Relaxed structures from a DFT study of acetylacetone (enol) adsorbed on bare IrO2(110)

They can include metastable forms and reference structures, such as a clean host or a free molecule. Learned potentials proposed many of the starting structures, and made any amorphous part.

A slab (C5H8Ir36O74), relaxed in r2SCAN+rVV10 with the first 36 atoms held:
123
Lattice="11.395 0 0 -4.3741 10.5221 0 0 0 30" pbc="T T F"
O 0 0 5
O 8.767 1.754 5
O 6.139 3.507 5
O 3.51 5.261 5
O 0.882 7.015 5
O -1.746 8.768 5
O 2.398 0.747 6.21
Ir 4.383 0.877 6.21
Ir 10.081 0.877 6.21
O 6.369 1.006 6.21
O -0.23 2.501 6.21
Ir 1.755 2.631 6.21
Ir 7.453 2.631 6.21
O 3.741 2.76 6.21
O 8.537 4.255 6.21
Ir -0.873 4.384 6.21
Ir 4.824 4.384 6.21
O 1.113 4.513 6.21
O 5.908 6.008 6.21
Ir 2.196 6.138 6.21
Ir 7.894 6.138 6.21
O -1.516 6.267 6.21
O 3.28 7.762 6.21
Ir -0.432 7.891 6.21
Ir 5.266 7.891 6.21
O 7.251 8.021 6.21
O 0.652 9.516 6.21
Ir -3.06 9.645 6.21
Ir 2.638 9.645 6.21
O 4.623 9.774 6.21
O 0 0 7.419
O 8.767 1.754 7.419
O 6.139 3.507 7.419
O 3.51 5.261 7.419
O 0.882 7.015 7.419
O -1.746 8.768 7.419
O 4.281 0.73 8.127
O 1.641 2.477 8.127
O -1.006 4.188 8.128
O 7.768 5.935 8.127
O 5.177 7.737 8.125
O 2.514 9.465 8.119
O 6.742 1.561 9.287
Ir 3.028 1.696 9.337
O 4.113 3.316 9.291
Ir 0.396 3.45 9.348
O 1.482 5.074 9.293
Ir 9.17 5.2 9.35
O -1.14 6.823 9.291
Ir 6.544 6.951 9.341
O 7.627 8.578 9.282
Ir 3.907 8.715 9.328
O 4.993 10.334 9.28
Ir 1.291 10.461 9.339
O 1.942 0.07 9.42
Ir 8.728 1.691 9.37
O -0.683 1.821 9.439
Ir 6.098 3.444 9.368
O 8.083 3.574 9.445
Ir 3.466 5.199 9.369
O 5.454 5.328 9.441
Ir 0.844 6.952 9.372
O 2.831 7.084 9.421
Ir -1.786 8.705 9.358
O 0.201 8.835 9.408
Ir 6.979 10.459 9.368
O 2.658 9.634 10.526
O 4.353 0.873 10.554
O 1.799 2.696 10.562
O -0.821 4.459 10.575
O 7.946 6.214 10.566
O 5.317 7.976 10.551
O 8.69 1.615 11.324
O 6.057 3.369 11.317
O 3.414 5.099 11.328
O 0.803 6.865 11.341
O -1.871 8.61 11.304
O 6.923 10.383 11.324
O 0.549 9.37 12.349
O 2.317 0.607 12.519
Ir 4.327 0.717 12.494
O 6.299 0.862 12.506
O -0.305 2.361 12.53
Ir 1.685 2.485 12.469
Ir 7.374 2.49 12.543
O 8.46 4.117 12.535
Ir -0.947 4.243 12.486
O 5.828 5.876 12.512
Ir 7.814 5.996 12.474
O 3.213 7.617 12.538
Ir -0.547 7.783 12.514
Ir 5.179 7.76 12.461
Ir 9.987 0.732 12.565
O 3.674 2.609 12.625
Ir 4.753 4.236 12.555
Ir 2.164 5.996 12.564
O 7.161 7.888 12.612
Ir -3.159 9.522 12.55
Ir 2.516 9.489 12.565
O 1.044 4.375 12.654
O -1.595 6.132 12.651
O 4.513 9.634 12.662
O 8.681 1.631 13.729
O 6.085 3.389 13.714
O 3.478 5.14 13.732
O -1.807 8.676 13.713
O 6.952 10.41 13.726
O 0.861 7.061 13.812
O 4.607 0.524 14.512
C 1.977 9.279 14.562
C 1.222 7.902 14.945
H -0.663 8.493 15.053
C 1.161 10.432 15.09
H 2.893 9.272 15.16
H 3.066 6.854 15.351
O 0.048 8.161 15.648
C 2.117 7.073 15.839
H 1.614 6.134 16.069
H 6.841 0.896 16.378
C 5.869 0.393 16.456
H 5.126 1.1 16.815
H 2.3 7.617 16.766
H 1.611 10.077 17.143

A slab (C5H8Ir36O74), relaxed in r2SCAN+rVV10 with the first 36 atoms held:
123
Lattice="11.395 0 0 -4.3741 10.5221 0 0 0 30" pbc="T T F"
O 0 0 5
O 8.767 1.754 5
O 6.139 3.507 5
O 3.51 5.261 5
O 0.882 7.015 5
O -1.746 8.768 5
O 2.398 0.747 6.21
Ir 4.383 0.877 6.21
Ir 10.081 0.877 6.21
O 6.369 1.006 6.21
O -0.23 2.501 6.21
Ir 1.755 2.631 6.21
Ir 7.453 2.631 6.21
O 3.741 2.76 6.21
O 8.537 4.255 6.21
Ir -0.873 4.384 6.21
Ir 4.824 4.384 6.21
O 1.113 4.513 6.21
O 5.908 6.008 6.21
Ir 2.196 6.138 6.21
Ir 7.894 6.138 6.21
O -1.516 6.267 6.21
O 3.28 7.762 6.21
Ir -0.432 7.891 6.21
Ir 5.266 7.891 6.21
O 7.251 8.021 6.21
O 0.652 9.516 6.21
Ir -3.06 9.645 6.21
Ir 2.638 9.645 6.21
O 4.623 9.774 6.21
O 0 0 7.419
O 8.767 1.754 7.419
O 6.139 3.507 7.419
O 3.51 5.261 7.419
O 0.882 7.015 7.419
O -1.746 8.768 7.419
O 4.249 0.681 8.124
O 1.621 2.43 8.125
O -0.967 4.235 8.127
O 7.783 5.979 8.126
O 5.175 7.747 8.129
O 2.533 9.491 8.125
O 6.743 1.567 9.287
Ir 3.028 1.695 9.343
O 4.115 3.319 9.279
Ir 0.403 3.448 9.344
O 1.489 5.073 9.281
Ir 9.162 5.206 9.34
O -1.147 6.826 9.287
O 7.623 8.576 9.301
Ir 3.917 8.71 9.337
O 4.998 10.333 9.297
Ir 1.281 10.465 9.338
O 1.943 0.07 9.448
Ir 8.729 1.692 9.371
O -0.681 1.824 9.446
Ir 6.1 3.446 9.363
O 8.088 3.576 9.421
Ir 3.471 5.201 9.359
O 5.456 5.329 9.404
Ir 0.842 6.952 9.364
Ir 6.547 6.952 9.351
O 2.828 7.086 9.415
Ir -1.788 8.709 9.362
O 0.199 8.837 9.432
Ir 6.979 10.462 9.381
O 4.444 0.964 10.557
O 1.807 2.712 10.562
O -0.829 4.467 10.562
O 7.888 6.09 10.556
O 5.247 7.897 10.562
O 2.687 9.715 10.552
O 8.669 1.625 11.331
O 6.044 3.357 11.316
O 3.406 5.109 11.306
O 0.795 6.862 11.313
O -1.828 8.62 11.307
O 6.922 10.394 11.349
O 5.798 5.843 12.371
O 2.311 0.602 12.539
Ir 4.288 0.719 12.46
Ir 1.643 2.478 12.467
Ir -0.995 4.244 12.474
Ir 4.713 4.224 12.526
Ir 2.098 5.98 12.543
O 3.189 7.6 12.506
Ir -0.517 7.732 12.54
Ir 5.187 7.724 12.504
O 7.163 7.891 12.542
O 0.569 9.363 12.499
Ir -3.114 9.485 12.529
Ir 2.554 9.48 12.453
O 6.28 0.847 12.595
Ir 9.942 0.75 12.564
O -0.343 2.368 12.556
Ir 7.343 2.488 12.563
O 3.636 2.602 12.593
O 8.424 4.122 12.594
O 0.997 4.367 12.587
Ir 7.766 6.015 12.598
O -1.627 6.131 12.649
O 4.529 9.621 12.64
O 8.66 1.633 13.737
O 6.025 3.372 13.718
O 3.401 5.082 13.702
O 0.804 6.888 13.713
O -1.785 8.659 13.695
O 6.992 10.437 13.813
O 5.151 7.24 14.486
H 6.733 9.847 14.542
C 7.313 6.103 14.668
C 5.881 6.368 15.01
H 7.606 5.14 15.096
H -1.397 6.239 15.184
C 8.088 7.213 15.383
O 7.595 8.306 15.59
H 5.286 4.572 15.875
C -1.961 6.82 15.915
C 5.317 5.628 16.166
H -1.401 7.709 16.19
H 4.316 5.976 16.403
H -2.112 6.188 16.796
H 5.983 5.704 17.029

A slab (C5H8Ir36O74), relaxed in r2SCAN+rVV10 with the first 36 atoms held:
123
Lattice="11.395 0 0 -4.3741 10.5221 0 0 0 30" pbc="T T F"
O 0 0 5
O 8.767 1.754 5
O 6.139 3.507 5
O 3.51 5.261 5
O 0.882 7.015 5
O -1.746 8.768 5
O 2.398 0.747 6.21
Ir 4.383 0.877 6.21
Ir 10.081 0.877 6.21
O 6.369 1.006 6.21
O -0.23 2.501 6.21
Ir 1.755 2.631 6.21
Ir 7.453 2.631 6.21
O 3.741 2.76 6.21
O 8.537 4.255 6.21
Ir -0.873 4.384 6.21
Ir 4.824 4.384 6.21
O 1.113 4.513 6.21
O 5.908 6.008 6.21
Ir 2.196 6.138 6.21
Ir 7.894 6.138 6.21
O -1.516 6.267 6.21
O 3.28 7.762 6.21
Ir -0.432 7.891 6.21
Ir 5.266 7.891 6.21
O 7.251 8.021 6.21
O 0.652 9.516 6.21
Ir -3.06 9.645 6.21
Ir 2.638 9.645 6.21
O 4.623 9.774 6.21
O 0 0 7.419
O 8.767 1.754 7.419
O 6.139 3.507 7.419
O 3.51 5.261 7.419
O 0.882 7.015 7.419
O -1.746 8.768 7.419
O 4.276 0.715 8.127
O 1.646 2.472 8.126
O -0.977 4.222 8.127
O 7.793 5.989 8.129
O 5.132 7.695 8.126
O 2.513 9.45 8.126
O 6.746 1.569 9.285
Ir 3.028 1.7 9.341
O 4.112 3.323 9.291
Ir 0.404 3.449 9.344
O 1.484 5.072 9.296
Ir 9.174 5.201 9.342
O -1.138 6.825 9.294
Ir 6.538 6.961 9.343
O 7.623 8.585 9.294
Ir 3.915 8.712 9.346
O 5 10.336 9.292
Ir 1.289 10.465 9.341
O 1.949 0.071 9.422
Ir 8.73 1.695 9.359
O -0.68 1.823 9.41
Ir 6.099 3.449 9.366
O 8.083 3.58 9.416
Ir 3.471 5.204 9.368
O 5.457 5.333 9.432
Ir 0.844 6.957 9.367
O 2.829 7.087 9.438
Ir -1.787 8.711 9.365
O 0.202 8.841 9.435
Ir 6.983 10.464 9.374
O 4.44 0.963 10.554
O 1.749 2.606 10.562
O -0.9 4.35 10.564
O 7.944 6.214 10.556
O 5.319 7.97 10.567
O 2.697 9.736 10.562
O 8.664 1.626 11.311
O 6.051 3.386 11.318
O 3.432 5.141 11.319
O 0.805 6.894 11.316
O -1.826 8.635 11.316
O 6.935 10.39 11.345
O -0.331 2.374 12.448
O 2.315 0.613 12.514
Ir 4.287 0.751 12.459
Ir 9.956 0.776 12.537
Ir 1.652 2.504 12.511
Ir 7.357 2.508 12.548
O 8.45 4.126 12.504
Ir -0.947 4.252 12.51
Ir 4.735 4.256 12.548
O 1.034 4.392 12.535
O 5.83 5.88 12.536
Ir 2.117 6.013 12.544
Ir 7.814 6.001 12.459
O 3.2 7.639 12.533
Ir -0.508 7.76 12.545
Ir 5.185 7.761 12.478
O 0.566 9.395 12.533
Ir -3.11 9.494 12.548
Ir 2.549 9.516 12.469
O 6.273 0.882 12.6
O 3.641 2.637 12.582
O -1.592 6.138 12.561
O 7.176 7.883 12.629
O 4.535 9.649 12.626
O 8.669 1.64 13.709
O 6.056 3.392 13.719
O 3.443 5.165 13.719
O 0.815 6.909 13.716
O -1.801 8.646 13.722
O 6.926 10.394 13.831
H 0.335 0.536 14.395
O 1.449 2.376 14.518
O -1.03 4.287 14.521
H 3.925 2.941 15.217
C 1.839 3.318 15.333
C -0.257 4.767 15.417
C 1.077 4.413 15.709
H -1.102 6.68 15.672
C 3.159 3.072 15.986
C -0.923 5.79 16.285
H 1.543 5.048 16.45
H 3.102 2.136 16.549
H 3.458 3.881 16.648
H -1.896 5.409 16.597
H -0.33 6.064 17.154

A slab (C5H8Ir36O74), relaxed in r2SCAN+rVV10 with the first 36 atoms held:
123
Lattice="11.395 0 0 -4.3741 10.5221 0 0 0 30" pbc="T T F"
O 0 0 5
O 8.767 1.754 5
O 6.139 3.507 5
O 3.51 5.261 5
O 0.882 7.015 5
O -1.746 8.768 5
O 2.398 0.747 6.21
Ir 4.383 0.877 6.21
Ir 10.081 0.877 6.21
O 6.369 1.006 6.21
O -0.23 2.501 6.21
Ir 1.755 2.631 6.21
Ir 7.453 2.631 6.21
O 3.741 2.76 6.21
O 8.537 4.255 6.21
Ir -0.873 4.384 6.21
Ir 4.824 4.384 6.21
O 1.113 4.513 6.21
O 5.908 6.008 6.21
Ir 2.196 6.138 6.21
Ir 7.894 6.138 6.21
O -1.516 6.267 6.21
O 3.28 7.762 6.21
Ir -0.432 7.891 6.21
Ir 5.266 7.891 6.21
O 7.251 8.021 6.21
O 0.652 9.516 6.21
Ir -3.06 9.645 6.21
Ir 2.638 9.645 6.21
O 4.623 9.774 6.21
O 0 0 7.419
O 8.767 1.754 7.419
O 6.139 3.507 7.419
O 3.51 5.261 7.419
O 0.882 7.015 7.419
O -1.746 8.768 7.419
O 4.276 0.715 8.127
O 1.646 2.472 8.126
O -0.978 4.222 8.127
O 7.792 5.988 8.128
O 5.132 7.695 8.126
O 2.512 9.45 8.126
O 6.745 1.569 9.285
Ir 3.028 1.7 9.341
O 4.111 3.323 9.29
Ir 0.404 3.449 9.344
O 1.484 5.072 9.296
Ir 9.173 5.201 9.342
O -1.139 6.825 9.294
Ir 6.538 6.961 9.343
O 7.623 8.585 9.294
Ir 3.914 8.712 9.346
O 5 10.335 9.292
Ir 1.288 10.464 9.341
O 1.949 0.071 9.422
Ir 8.729 1.695 9.359
O -0.681 1.823 9.411
Ir 6.098 3.449 9.366
O 8.082 3.58 9.416
Ir 3.471 5.204 9.368
O 5.457 5.333 9.433
Ir 0.843 6.957 9.367
O 2.828 7.087 9.439
Ir -1.787 8.71 9.365
O 0.201 8.841 9.436
Ir 6.983 10.464 9.374
O 4.44 0.963 10.554
O 1.749 2.606 10.562
O -0.9 4.35 10.563
O 7.943 6.214 10.556
O 5.319 7.97 10.567
O 2.697 9.736 10.562
O 8.663 1.625 11.31
O 6.049 3.385 11.318
O 3.43 5.14 11.319
O 0.804 6.893 11.316
O -1.827 8.634 11.316
O 6.934 10.389 11.345
O -0.332 2.373 12.447
O 2.313 0.612 12.515
Ir 4.285 0.75 12.459
Ir 9.955 0.775 12.537
Ir 1.651 2.503 12.511
Ir 7.355 2.507 12.548
O 8.448 4.125 12.503
Ir -0.949 4.251 12.51
Ir 4.734 4.255 12.548
O 1.032 4.391 12.536
O 5.829 5.879 12.535
Ir 2.115 6.012 12.544
Ir 7.812 6 12.459
O 3.198 7.638 12.533
Ir -0.51 7.759 12.545
Ir 5.183 7.761 12.478
O 0.565 9.395 12.534
Ir -3.112 9.493 12.548
Ir 2.548 9.515 12.469
O 6.271 0.881 12.6
O 3.639 2.636 12.583
O -1.594 6.137 12.561
O 7.174 7.882 12.629
O 4.533 9.648 12.626
O 8.667 1.639 13.709
O 6.055 3.391 13.719
O 3.442 5.165 13.72
O 0.813 6.908 13.716
O -1.803 8.644 13.722
O 6.925 10.393 13.831
H 0.333 0.535 14.395
O 1.445 2.375 14.518
O -1.037 4.284 14.52
H 3.917 2.94 15.221
C 1.831 3.317 15.335
C -0.267 4.763 15.419
C 1.067 4.41 15.713
H -1.112 6.675 15.676
C 3.152 3.074 15.989
C -0.936 5.783 16.287
H 1.531 5.045 16.456
H 3.095 2.14 16.556
H 3.45 3.885 16.648
H -1.911 5.402 16.594
H -0.348 6.054 17.16

A slab (C5H8Ir36O74), relaxed in r2SCAN+rVV10 with the first 36 atoms held:
123
Lattice="11.395 0 0 -4.3741 10.5221 0 0 0 30" pbc="T T F"
O 0 0 5
O 8.767 1.754 5
O 6.139 3.507 5
O 3.51 5.261 5
O 0.882 7.015 5
O -1.746 8.768 5
O 2.398 0.747 6.21
Ir 4.383 0.877 6.21
Ir 10.081 0.877 6.21
O 6.369 1.006 6.21
O -0.23 2.501 6.21
Ir 1.755 2.631 6.21
Ir 7.453 2.631 6.21
O 3.741 2.76 6.21
O 8.537 4.255 6.21
Ir -0.873 4.384 6.21
Ir 4.824 4.384 6.21
O 1.113 4.513 6.21
O 5.908 6.008 6.21
Ir 2.196 6.138 6.21
Ir 7.894 6.138 6.21
O -1.516 6.267 6.21
O 3.28 7.762 6.21
Ir -0.432 7.891 6.21
Ir 5.266 7.891 6.21
O 7.251 8.021 6.21
O 0.652 9.516 6.21
Ir -3.06 9.645 6.21
Ir 2.638 9.645 6.21
O 4.623 9.774 6.21
O 0 0 7.419
O 8.767 1.754 7.419
O 6.139 3.507 7.419
O 3.51 5.261 7.419
O 0.882 7.015 7.419
O -1.746 8.768 7.419
O 4.262 0.694 8.125
O 1.677 2.504 8.127
O -0.954 4.258 8.124
O 7.825 6.034 8.128
O 5.175 7.766 8.131
O 2.521 9.473 8.127
O 6.75 1.578 9.291
Ir 3.039 1.705 9.342
O 4.123 3.331 9.297
Ir 0.404 3.464 9.339
O 1.489 5.086 9.305
Ir 9.184 5.209 9.344
O -1.133 6.832 9.31
Ir 6.55 6.963 9.344
O 7.63 8.588 9.309
Ir 3.915 8.724 9.346
O 5.003 10.345 9.3
Ir 1.29 10.476 9.343
O 1.953 0.081 9.427
Ir 8.736 1.704 9.363
O -0.672 1.834 9.407
Ir 6.107 3.459 9.359
O 8.094 3.587 9.39
Ir 3.475 5.214 9.366
O 5.462 5.342 9.4
Ir 0.851 6.966 9.38
O 2.833 7.099 9.426
Ir -1.777 8.717 9.365
O 0.209 8.849 9.438
Ir 6.988 10.473 9.368
O 7.879 6.113 10.54
O 4.44 0.969 10.559
O 1.798 2.709 10.561
O -0.872 4.353 10.552
O 5.266 7.904 10.573
O 2.693 9.735 10.561
O 8.697 1.637 11.318
O 6.06 3.38 11.309
O 3.433 5.136 11.321
O 0.823 6.906 11.349
O -1.822 8.674 11.313
O 6.945 10.427 11.321
O 2.313 0.645 12.538
Ir 4.3 0.759 12.467
Ir 1.655 2.523 12.475
Ir 7.372 2.498 12.535
O 8.448 4.122 12.455
Ir 4.75 4.248 12.54
O 5.844 5.865 12.479
Ir 7.832 6.01 12.526
O -1.586 6.175 12.526
Ir -0.534 7.813 12.533
Ir 5.217 7.759 12.495
O 7.204 7.902 12.544
Ir -3.144 9.541 12.545
Ir 2.567 9.514 12.469
Ir 10.002 0.76 12.557
O 6.292 0.881 12.581
O -0.319 2.391 12.584
O 3.649 2.644 12.591
Ir -0.975 4.285 12.584
Ir 2.157 5.995 12.561
O 3.22 7.639 12.564
O 0.578 9.411 12.552
O 4.556 9.653 12.578
O 1.025 4.405 12.656
O 8.67 1.621 13.719
O 6.06 3.377 13.712
O 3.474 5.146 13.731
O -1.81 8.695 13.711
O 6.941 10.398 13.723
O 0.866 7.006 13.819
H 5.635 8.055 14.457
H 0.471 6.529 14.562
C -1.366 4.293 14.689
H 7.249 4.818 14.718
C 7.872 5.717 14.692
H 9.443 3.379 14.813
H 5.182 6.28 14.82
C -2.11 5.496 15.009
C 5.759 7.149 15.13
H -0.429 4.261 15.247
C 7.249 6.925 15.263
O -1.443 6.469 15.54
H -2.126 7.249 15.706
O 7.918 7.793 15.833
H 5.367 7.548 16.067

A slab (C5H8Ir36O74), relaxed in rev-vdW-DF2 with the first 36 atoms held:
123
Lattice="11.4679 0 0 -4.4021 10.5894 0 0 0 30.192" pbc="T T F"
O 0 0 5.032
O 8.823 1.765 5.032
O 6.178 3.529 5.032
O 3.533 5.295 5.032
O 0.888 7.06 5.032
O -1.757 8.824 5.032
O 2.413 0.752 6.25
Ir 4.411 0.883 6.25
Ir 10.146 0.883 6.25
O 6.41 1.012 6.25
O -0.232 2.517 6.25
Ir 1.766 2.648 6.25
Ir 7.501 2.648 6.25
O 3.765 2.778 6.25
O 8.592 4.282 6.25
Ir -0.879 4.412 6.25
Ir 4.855 4.412 6.25
O 1.12 4.542 6.25
O 5.946 6.046 6.25
Ir 2.21 6.177 6.25
Ir 7.944 6.177 6.25
O -1.526 6.307 6.25
O 3.301 7.812 6.25
Ir -0.435 7.941 6.25
Ir 5.3 7.941 6.25
O 7.297 8.072 6.25
O 0.656 9.577 6.25
Ir -3.08 9.707 6.25
Ir 2.655 9.707 6.25
O 4.653 9.837 6.25
O 0 0 7.467
O 8.823 1.765 7.467
O 6.178 3.529 7.467
O 3.533 5.295 7.467
O 0.888 7.06 7.467
O -1.757 8.824 7.467
O 4.264 0.664 8.197
O 1.615 2.43 8.194
O -1.038 4.176 8.194
O 7.793 5.937 8.192
O 5.169 7.729 8.19
O 2.487 9.468 8.188
O 6.771 1.549 9.333
O 4.125 3.315 9.336
O 1.478 5.085 9.336
O -1.161 6.846 9.335
O 7.661 8.612 9.326
O 5.011 10.379 9.325
Ir 3.031 1.686 9.407
Ir 8.77 1.681 9.433
Ir 6.122 3.445 9.431
Ir 0.384 3.451 9.415
Ir 3.474 5.212 9.431
Ir 9.215 5.212 9.416
Ir 0.836 6.976 9.433
Ir 6.572 6.973 9.408
Ir -1.811 8.74 9.42
Ir 3.92 8.749 9.396
Ir 1.285 10.507 9.41
Ir 7.01 10.505 9.431
O 1.939 0.047 9.508
O -0.702 1.811 9.526
O 8.121 3.575 9.529
O 5.475 5.34 9.527
O 2.834 7.106 9.505
O 0.187 8.869 9.492
O 4.373 0.872 10.636
O 1.803 2.711 10.635
O -0.834 4.478 10.646
O 7.991 6.243 10.638
O 5.346 8.013 10.622
O 2.67 9.681 10.605
O 8.725 1.595 11.402
O 6.076 3.36 11.395
O 3.415 5.1 11.406
O 0.785 6.872 11.414
O -1.907 8.629 11.38
O 6.944 10.417 11.404
O 0.529 9.394 12.427
O 2.307 0.58 12.62
Ir 4.329 0.685 12.585
O 6.314 0.827 12.593
O -0.329 2.346 12.647
Ir 1.671 2.465 12.566
Ir 7.398 2.472 12.629
Ir -0.977 4.234 12.584
Ir 4.76 4.227 12.643
O 5.847 5.881 12.628
Ir 2.152 5.997 12.649
Ir 7.84 5.998 12.572
O 3.214 7.629 12.638
Ir -0.576 7.792 12.594
Ir 5.189 7.771 12.558
Ir -3.205 9.544 12.637
Ir 10.026 0.701 12.654
O 3.668 2.587 12.727
O 8.495 4.112 12.651
O 7.18 7.897 12.718
Ir 2.509 9.511 12.651
O 1.024 4.364 12.757
O -1.631 6.132 12.75
O 4.516 9.653 12.765
O 8.708 1.599 13.824
O 6.097 3.37 13.809
O 3.474 5.136 13.825
O -1.842 8.693 13.804
O 6.971 10.437 13.821
O 0.837 7.065 13.9
O 4.613 0.491 14.607
C 1.952 9.295 14.657
C 1.196 7.916 15.044
H -0.707 8.51 15.145
C 1.142 10.455 15.188
H 2.88 9.284 15.252
H 3.047 6.853 15.456
O 0.014 8.173 15.745
C 2.091 7.082 15.944
H 1.579 6.141 16.183
H 6.865 0.861 16.475
C 5.884 0.357 16.556
H 5.139 1.076 16.913
H 2.279 7.633 16.875
H 1.596 10.109 17.258

A slab (C5H8Ir36O74), relaxed in vdW-DF2 with the first 36 atoms held:
123
Lattice="11.7722 0 0 -4.5189 10.8703 0 0 0 30.993" pbc="T T F"
O 0 0 5.166
O 9.057 1.812 5.166
O 6.342 3.623 5.166
O 3.626 5.435 5.166
O 0.911 7.247 5.166
O -1.804 9.058 5.166
O 2.477 0.772 6.416
Ir 4.528 0.906 6.416
Ir 10.415 0.906 6.416
O 6.58 1.039 6.416
O -0.238 2.584 6.416
Ir 1.813 2.718 6.416
Ir 7.7 2.718 6.416
O 3.865 2.851 6.416
O 8.82 4.396 6.416
Ir -0.902 4.529 6.416
Ir 4.984 4.529 6.416
O 1.15 4.662 6.416
O 6.104 6.207 6.416
Ir 2.269 6.341 6.416
Ir 8.155 6.341 6.416
O -1.566 6.474 6.416
O 3.389 8.019 6.416
Ir -0.446 8.152 6.416
Ir 5.44 8.152 6.416
O 7.491 8.287 6.416
O 0.674 9.831 6.416
Ir -3.161 9.964 6.416
Ir 2.725 9.964 6.416
O 4.776 10.098 6.416
O 0 0 7.665
O 9.057 1.812 7.665
O 6.342 3.623 7.665
O 3.626 5.435 7.665
O 0.911 7.247 7.665
O -1.804 9.058 7.665
O 4.406 0.727 8.423
O 1.689 2.538 8.419
O -1.034 4.332 8.419
O 8.03 6.14 8.416
O 5.336 7.981 8.414
O 2.58 9.761 8.411
O 6.967 1.614 9.605
O 4.249 3.427 9.611
O 1.532 5.242 9.613
O -1.177 7.049 9.61
O 7.878 8.863 9.601
O 5.159 10.678 9.599
O 2.009 0.074 9.748
Ir 3.13 1.755 9.668
Ir 9.02 1.751 9.688
Ir 0.412 3.566 9.675
Ir 6.301 3.562 9.686
Ir 3.582 5.375 9.686
Ir 9.475 5.375 9.675
Ir 0.873 7.185 9.691
Ir 6.761 7.184 9.666
O 2.925 7.322 9.746
Ir -1.843 8.995 9.674
Ir 4.037 9.008 9.656
O 0.209 9.13 9.734
Ir 1.338 10.811 9.669
Ir 7.213 10.808 9.687
O -0.703 1.885 9.763
O 8.354 3.697 9.766
O 5.637 5.509 9.764
O 4.503 0.919 10.932
O 1.852 2.784 10.933
O -0.856 4.597 10.943
O 8.202 6.409 10.933
O 5.486 8.226 10.917
O 2.753 9.953 10.893
O 8.991 1.689 11.713
O 6.27 3.5 11.706
O 3.538 5.284 11.719
O 0.836 7.102 11.731
O -1.927 8.903 11.687
O 7.16 10.742 11.715
O 0.576 9.694 12.769
Ir 4.479 0.753 12.928
O 6.519 0.899 12.934
Ir 1.751 2.583 12.919
Ir -0.965 4.401 12.938
Ir 8.084 6.21 12.925
Ir 5.363 8.029 12.91
Ir -0.561 8.057 12.943
O 2.401 0.647 12.982
Ir 10.327 0.773 13.008
O -0.303 2.462 13.014
Ir 7.63 2.589 12.98
O 8.755 4.272 13.016
Ir 4.922 4.389 12.998
O 6.038 6.087 12.993
Ir 2.249 6.207 13.002
O 3.337 7.881 12.997
Ir 2.609 9.813 13.008
Ir -3.256 9.851 12.989
O 3.8 2.709 13.082
O 1.087 4.534 13.117
O -1.639 6.349 13.108
O 7.406 8.159 13.074
O 4.672 9.959 13.121
O 8.968 1.687 14.201
O 6.291 3.503 14.184
O 3.601 5.323 14.203
O -1.854 8.98 14.176
O 7.189 10.763 14.197
O 0.898 7.332 14.3
O 4.816 0.535 15.024
C 2.033 9.596 15.066
C 1.278 8.195 15.455
H -0.634 8.783 15.614
H 2.962 9.58 15.64
C 1.238 10.784 15.597
H 3.142 7.147 15.876
O 0.091 8.449 16.191
C 2.188 7.356 16.357
H 1.691 6.413 16.585
H 7.112 0.943 16.834
C 6.145 0.437 16.955
H 5.412 1.153 17.319
H 2.364 7.897 17.288
H 1.763 10.492 17.666
